cubic TaMnCoAl (F4̄3m, No. 216), +2.4% (110) biaxial strain, out-of-plane dimension fixed
functional: HSE
⟨dNN⟩: 2.566 Å
shortest Al–neighbor distance in the first coordination shell: 2.564 Å
distance from Al to its farthest first-shell neighbor: 2.612 Å

rhombohedral ZnInF₆ (R3̄, No. 148), uniaxial strain ∥ [0001]: +2.4%, transverse dimensions constant
functional: r²SCAN
⟨dNN⟩: 1.961 Å
shortest In–neighbor distance in the first coordination shell: 2.077 Å
distance from In to its farthest first-shell neighbor: 2.077 Å

rhombohedral Ga₇PAs₄Sb₂ (R3m, No. 160), with the lattice vectors of In₇PAs₄Sb₂
functional: r²SCAN
⟨dNN⟩: 2.636 Å
average nearest-neighbor distance at the 4-coordinate Ga site: 2.691 Å

orthorhombic ordered La₂Ni₂GeAs₀.₅P₀.₅ (Imm2, No. 44), uniaxial strain ∥ [010]: +2.4%, transverse dimensions constant
functional: r²SCAN
⟨dNN⟩: 2.614 Å
shortest P–neighbor distance in the first coordination shell: 2.291 Å
distance from P to its farthest first-shell neighbor: 2.328 Å

pyrochlore Bi₂Ir₂O₇, +1.5% (111) biaxial strain, out-of-plane dimension fixed
functional: r²SCAN
⟨dNN⟩: 2.094 Å
shortest Ir–neighbor distance in the first coordination shell: 2.022 Å
distance from Ir to its farthest first-shell neighbor: 2.040 Å

HgS (R3m), on the lattice of CdS
functional: r²SCAN
⟨dNN⟩: 2.544 Å
average nearest-neighbor distance at the 4-coordinate Hg site: 2.545 Å

orthorhombic TaRhCu₂ (Pmmn, No. 59), with the lattice vectors of TaNiCu₂
functional: r²SCAN
⟨dNN⟩: 2.542 Å
average nearest-neighbor distance at the 12-coordinate Rh site: 2.624 Å

tetragonal TaGeNi₁₂Ga₂ (I4/mmm, No. 139), -4.5% (001) biaxial strain, out-of-plane dimension fixed
functional: r²SCAN
⟨dNN⟩: 2.404 Å
shortest Ga–neighbor distance in the first coordination shell: 2.417 Å
distance from Ga to its farthest first-shell neighbor: 2.470 Å

orthorhombic HfTi₂VO₈ (C222, No. 21), +1.6% (100) biaxial strain, out-of-plane dimension fixed
functional: r²SCAN
⟨dNN⟩: 1.966 Å
shortest V–neighbor distance in the first coordination shell: 1.938 Å
distance from V to its farthest first-shell neighbor: 1.978 Å

In2B2PAs3 (Cm), +1.5% biaxial strain in the (010) plane, other dimensions held
functional: r²SCAN
⟨dNN⟩: 2.234 Å
shortest In–neighbor distance in the first coordination shell: 2.525 Å
distance from In to its farthest first-shell neighbor: 2.654 Å

tetragonal MnN (I4/mmm, No. 139), +2% (001) biaxial strain, out-of-plane dimension fixed
functional: GGA-PBEsol
⟨dNN⟩: 2.021 Å
shortest N–neighbor distance in the first coordination shell: 2.021 Å
distance from N to its farthest first-shell neighbor: 2.094 Å

hexagonal CoCu₇ (P6̄m2, No. 187), with the lattice vectors of Cu₇Ag
functional: r²SCAN
⟨dNN⟩: 2.582 Å
average nearest-neighbor distance at the 12-coordinate Co site: 2.590 Å

CeN (Fm-3m), +1% biaxial strain in the (111) plane, other dimensions held
functional: r²SCAN
⟨dNN⟩: 2.535 Å
shortest N–neighbor distance in the first coordination shell: 2.535 Å
distance from N to its farthest first-shell neighbor: 2.535 Å

LiMnAu2 (Fm-3m), spins tetrahedral
functional: GGA-PBEsol
⟨dNN⟩: 2.692 Å

tetragonal LuAgP₂ (P4/nmm, No. 129), with the lattice vectors of LuCuP₂
functional: r²SCAN
⟨dNN⟩: 2.625 Å
average nearest-neighbor distance at the 8-coordinate Ag site: 2.598 Å

Ni2AgCuAl6 (P3m1), +4.5% shear strain between [0001] and [11-20]
functional: r²SCAN
⟨dNN⟩: 2.405 Å
shortest Cu–neighbor distance in the first coordination shell: 2.425 Å
distance from Cu to its farthest first-shell neighbor: 2.923 Å

orthorhombic TiNiSi₃ (Cmmm, No. 65), with the lattice vectors of ZrNiSi₃
functional: r²SCAN
⟨dNN⟩: 2.316 Å
average nearest-neighbor distance at the 14-coordinate Ti site: 2.950 Å

orthorhombic SnSi₂O₆ (C222, No. 21), with the lattice vectors of Si₂GeO₆
functional: r²SCAN
⟨dNN⟩: 1.625 Å
average nearest-neighbor distance at the 4-coordinate Sn site: 1.913 Å

triclinic IBr₃ (P1̄, No. 2), with the lattice vectors of ICl₃
functional: HSE06+D3
⟨dNN⟩: 2.594 Å
average distance from the Br site to the atoms in its nearest-neighbour shell: 2.688 Å

cubic Mn₄Ir₃PtSn₄ (P4̄3m, No. 215), spin arrangement: tetrahedral
functional: GGA-PBEsol
⟨dNN⟩: 2.624 Å

quartz (SiO₂) (P3₂21, No. 154), +3.6% shear, axes [112̄0] and [0001]
functional: HSE
⟨dNN⟩: 1.608 Å
shortest O–neighbor distance in the first coordination shell: 1.603 Å
distance from O to its farthest first-shell neighbor: 1.617 Å

hexagonal LuV₂ (P6/mmm, No. 191), with the lattice vectors of UV₂
functional: GGA-PBEsol
⟨dNN⟩: 2.489 Å
average nearest-neighbor distance at the 2-coordinate Lu site: 2.489 Å

GaSiO3 (P-31m), +1.5% shear strain between [1-100] and [0001]
functional: HSE
⟨dNN⟩: 1.799 Å
shortest Si–neighbor distance in the first coordination shell: 1.771 Å
distance from Si to its farthest first-shell neighbor: 1.774 Å

orthorhombic La₄NiPdN₄ (Cmmm, No. 65), +3.6% (001) biaxial strain, out-of-plane dimension fixed
functional: r²SCAN
⟨dNN⟩: 2.217 Å
shortest Pd–neighbor distance in the first coordination shell: 2.140 Å
distance from Pd to its farthest first-shell neighbor: 2.140 Å

orthorhombic ordered Sn₂.₅Si₁.₅Pb (Imm2, No. 44), with the lattice vectors of Sn₅Ge₂Si₃
functional: r²SCAN
⟨dNN⟩: 2.584 Å
average nearest-neighbor distance at the 4-coordinate Pb site: 2.790 Å

PbLa2Nb2O9 (I4/mmm), on the lattice of BaLa2Nb2O9
functional: HSE
⟨dNN⟩: 2.115 Å
average nearest-neighbor distance at the 12-coordinate Pb site: 2.802 Å

Ti2Ag (I4/mmm), +1.5% uniaxial strain along [100], other dimensions held
functional: r²SCAN
⟨dNN⟩: 2.840 Å
shortest Ag–neighbor distance in the first coordination shell: 2.918 Å
distance from Ag to its farthest first-shell neighbor: 2.986 Å

Tl2SiS3 (C2/m), on the lattice of Cs2SiS3
functional: HSE
⟨dNN⟩: 2.423 Å
average nearest-neighbor distance at the 7-coordinate Tl site: 3.593 Å

triclinic C₂₄H₁₅F₆O₈PSe₈ (P1̄, No. 2), with the lattice vectors of C₂₄H₁₅F₆O₈PS₈
functional: rVV10
⟨dNN⟩: 1.345 Å
average nearest-neighbor distance at the 2-coordinate Se site: 1.897 Å

Cd4GeSiO8 (P2/m), on the lattice of Cd4SnSiO8
functional: HSE
⟨dNN⟩: 2.002 Å
average nearest-neighbor distance at the 6-coordinate Ge site: 1.958 Å

Bi2S3 (P21/m), on the lattice of Bi2Se3
functional: r²SCAN
⟨dNN⟩: 2.701 Å
average distance from the S site to the atoms in its nearest-neighbour shell: 2.904 Å

orthorhombic PbGeSi₃ (Imm2, No. 44), with the lattice vectors of SnGeSi₃
functional: r²SCAN
⟨dNN⟩: 2.413 Å
average nearest-neighbor distance at the 4-coordinate Pb site: 2.608 Å